Computed values

Task: estimate the r2SCAN result for Cu4Co4YLaAs4 (Pm, no. 6).
Answer: density of states within about 0.4 eV of the Fermi level 0.467 states/eV per atom, spin polarisation near the Fermi level -49.17 % and largest spin moment on one atom 1.537 μB